DFT results

| compound | symmetry | system | functional | remark | result |
|---|---|---|---|---|---|
| CsCl-type RhBe | - | (310) face | DFT (r2SCAN) | - | electron work function 4.45 eV |
| magnesium zinc selenide MgZn2Se3 | Cc | bands: hse06, direction: fastest, kelvin: 300, field: 100, length: 50, mass: 0.175, screening: 0.072, height: 0.9 | ensemble Monte Carlo (on r²SCAN's valleys corrected by HSE06, with an input set by hand) | with an input chosen by hand | electron vd,max 1.61 10⁷ cm/s; field strength at which the electron drift velocity rises to 90% of its maximum 49 kV/cm; electric field at peak electron drift velocity 63 kV/cm; drop in electron drift velocity from its peak to its value at twice the peak field 32 %; electron drift velocity at 100 kV/cm 1.28 10⁷ cm/s; ensemble-averaged electron energy at a field strength of 100 kV/cm 0.693 eV |